Task: estimate the HSE06 (partly with r²SCAN force constants) + T-matrix and Boltzmann transport result for a Nb_C center in 4H-SiC (P6₃mc, No. 186) (4H, C(k) site, q = +1, off-center Nb, no phonon-carrier scattering, orientational average) (remark: the same calculation in r2SCAN missed its lab check on dopants that give free carriers; the defect's scattering is probably a little low; from a small supercell, whose images affect the defect strongly).
Answer: κ_L at room temperature with 1 × 10¹⁷ defects/cm³ 467 W/m-K, κ_lat(300 K) at a defect concentration of 1×10¹⁸ cm⁻³ 433 W/m-K, phononic thermal conductivity at room temperature with 1 × 10¹⁹ defects per cubic centimetre 303 W/m-K and phononic thermal conductivity at room temperature with 1 × 10²⁰ defects per cubic centimeter 140 W/m-K

Q: What does r²SCAN + T-matrix and Boltzmann transport give for a Mo_Ga center in wurtzite GaN (orientation-averaged, defect charge +1, spin moment 2 μ_B, neglecting scattering by free electrons and holes) (remark: this method missed its lab check on dopants that give free carriers; the defect's scattering is probably a little low; leaves out scattering by the defect's spin or reorientation)?
A: The κ_L at room temperature with 1 × 10¹⁷ defects/cm³ is 240 W/m-K, the κ_lat(300 K) at a defect concentration of 1×10¹⁸ cm⁻³ is 238 W/m-K, the phononic thermal conductivity at room temperature with 1 × 10¹⁹ defects per cubic centimetre is 218 W/m-K, the phononic thermal conductivity at room temperature with 1 × 10²⁰ defects per cubic centimeter is 142 W/m-K and the phonon thermal conductivity at room temperature and a defect density of 1 × 10²¹ cm⁻³ is 57.7 W/m-K.

Task: estimate the r²SCAN + T-matrix and Boltzmann transport result for a Hᵢ center in β-Si₃N₄ (P6₃/m, No. 176) (charge state -1, free-carrier scattering neglected, directionally averaged) (remark: this method missed its lab check on dopants that give free carriers; the defect's scattering is probably a little low; this method makes the pure crystal's conductivity far too high).
Answer: κ_L at room temperature with 1 × 10¹⁷ defects/cm³ 205 W/m-K, κ_lat(300 K) at a defect concentration of 1×10¹⁸ cm⁻³ 204 W/m-K, phononic thermal conductivity at room temperature with 1 × 10¹⁹ defects per cubic centimetre 194 W/m-K, phononic thermal conductivity at room temperature with 1 × 10²⁰ defects per cubic centimeter 142 W/m-K and phonon thermal conductivity at room temperature and a defect density of 1 × 10²¹ cm⁻³ 64.4 W/m-K

Q: What does PBEsol (partly with r²SCAN force constants) + T-matrix and Boltzmann transport give for a Zn_C center in diamond (C) (defect charge +1, spin moment 3 μ_B, concentration 1·10²⁰ cm⁻³, neglecting scattering by free electrons and holes) (remark: the same calculation in r2SCAN missed its lab check on dopants that give free carriers; leaves out scattering by the defect's spin or reorientation; from a small supercell, whose images affect the defect strongly)?
A: The phonon thermal conductivity at room temperature with the defect's mass mismatch but unchanged force constants is 636 W/m-K and the κ_lat at room temperature with the defect modeled as a pure force-constant perturbation is 870 W/m-K.

Task: estimate the r²SCAN + T-matrix and Boltzmann transport result for interstitial Fe in ZnInGaO4 (R3m) (ordered model, charge +3, 5 unpaired electrons, no free-carrier scattering, 1e20 defects/cm³) (remark: this method missed its lab check on dopants that give free carriers; the defect's scattering is probably a little low; leaves out scattering by the defect's spin or reorientation; the real, disordered material conducts heat much less well).
Answer: lattice thermal conductivity perpendicular to the c axis at room temperature 17.3 W/m-K and lattice thermal conductivity along the c axis at room temperature 14.9 W/m-K

Task: estimate the r²SCAN + T-matrix and Boltzmann transport result for a Cᵢ center in 2H-AlN (charge state +2, free-carrier scattering neglected, directionally averaged) (remark: this method missed its lab check on dopants that give free carriers; the defect's scattering is probably a little low).
Answer: κ_L at room temperature with 1 × 10¹⁷ defects/cm³ 343 W/m-K, κ_lat(300 K) at a defect concentration of 1×10¹⁸ cm⁻³ 328 W/m-K, phononic thermal conductivity at room temperature with 1 × 10¹⁹ defects per cubic centimetre 251 W/m-K, phononic thermal conductivity at room temperature with 1 × 10²⁰ defects per cubic centimeter 113 W/m-K and phonon thermal conductivity at room temperature and a defect density of 1 × 10²¹ cm⁻³ 34.8 W/m-K

Task: estimate the PBEsol (partly with r²SCAN force constants) + T-matrix and Boltzmann transport result for a Cuᵢ center in zinc blende BP (q = +1, no scattering by free electrons or holes) (remark: the same calculation in r2SCAN missed its lab check on dopants that give free carriers).
Answer: κ_L at room temperature with 1 × 10¹⁷ defects/cm³ 489 W/m-K, κ_lat(300 K) at a defect concentration of 1×10¹⁸ cm⁻³ 456 W/m-K, phononic thermal conductivity at room temperature with 1 × 10¹⁹ defects per cubic centimetre 356 W/m-K, phononic thermal conductivity at room temperature with 1 × 10²⁰ defects per cubic centimeter 181 W/m-K and phonon thermal conductivity at room temperature and a defect density of 1 × 10²¹ cm⁻³ 58.0 W/m-K

Task: estimate the HSE06 (partly with r²SCAN force constants) + T-matrix and Boltzmann transport result for Ag on Al's site in alpha-Al2O3 (R-3c) (charge -2, Ag relaxed off the site, no free-carrier scattering, averaged over directions) (remark: the same calculation in r2SCAN missed its lab check on dopants that give free carriers; the defect's scattering is probably a little low; may not be converged in the phonon mesh).
Answer: κ_L at room temperature with 1 × 10¹⁷ defects/cm³ 37.3 W/m-K, κ_lat(300 K) at a defect concentration of 1×10¹⁸ cm⁻³ 37.0 W/m-K, phononic thermal conductivity at room temperature with 1 × 10¹⁹ defects per cubic centimetre 34.6 W/m-K, phononic thermal conductivity at room temperature with 1 × 10²⁰ defects per cubic centimeter 24.8 W/m-K and phonon thermal conductivity at room temperature and a defect density of 1 × 10²¹ cm⁻³ 10.5 W/m-K

Task: estimate the r²SCAN + T-matrix and Boltzmann transport result for Al on Ga's site in zinc-blende GaAs (F-43m) (neutral, 1e20 defects/cm³) (remark: this method missed its lab check).
Answer: κ_lat at room temperature with boundary scattering (L = 20 nm) 6.61 W/m-K, κ_lat at room temperature with boundary scattering (L = 100 nm) 14.3 W/m-K and κ_lat at room temperature with boundary scattering (L = 1000 nm) 26.5 W/m-K

Task: estimate the PBEsol (partly with r²SCAN force constants) + T-matrix and Boltzmann transport result for an O_P center in zinc blende InP (q = -1, no scattering by free electrons or holes) (remark: the same calculation in r2SCAN missed its lab check on dopants that give free carriers; the defect's scattering is probably a little low; from a small supercell, whose images affect the defect strongly).
Answer: κ_L at room temperature with 1 × 10¹⁷ defects/cm³ 51.0 W/m-K, κ_lat(300 K) at a defect concentration of 1×10¹⁸ cm⁻³ 50.1 W/m-K, phononic thermal conductivity at room temperature with 1 × 10¹⁹ defects per cubic centimetre 43.2 W/m-K, phononic thermal conductivity at room temperature with 1 × 10²⁰ defects per cubic centimeter 25.5 W/m-K and phonon thermal conductivity at room temperature and a defect density of 1 × 10²¹ cm⁻³ 11.9 W/m-K

Task: estimate the PBEsol (partly with r²SCAN force constants) + T-matrix and Boltzmann transport result for a F_Si center in diamond cubic Si (uncharged, 1 unpaired e⁻, fluorine relaxed to a quasi-interstitial position beside the vacated site, 1E20 defects/cc) (remark: the same calculation in r2SCAN missed its lab check; leaves out scattering by the defect's spin or reorientation; rough, as its spin state depends on the k-points; rough, as an atom is too loosely held to be harmonic).
Answer: phonon thermal conductivity at room temperature with the defect's mass mismatch but unchanged force constants 127 W/m-K and κ_lat at room temperature with the defect modeled as a pure force-constant perturbation 36.5 W/m-K

Q: What does PBEsol (partly with r²SCAN force constants) + T-matrix and Boltzmann transport give for a Sb_Mg center in B1 MgO (q = +3, n_def = 1 × 10²⁰ cm⁻³, no scattering by free carriers) (remark: the same calculation in r2SCAN missed its lab check on dopants that give free carriers)?
A: The phonon thermal conductivity at room temperature with the defect's mass mismatch but unchanged force constants is 43.8 W/m-K.

Task: estimate the r²SCAN + T-matrix and Boltzmann transport result for interstitial H in zinc-blende GeSi (F-43m) (ordered model, charge -1, no free-carrier scattering, 1e20 defects/cm³) (remark: this method missed its lab check on dopants that give free carriers; the real, disordered material conducts heat much less well).
Answer: κ_lat at room temperature with boundary scattering (L = 20 nm) 9.03 W/m-K, κ_lat at room temperature with boundary scattering (L = 100 nm) 21.3 W/m-K and κ_lat at room temperature with boundary scattering (L = 1000 nm) 45.4 W/m-K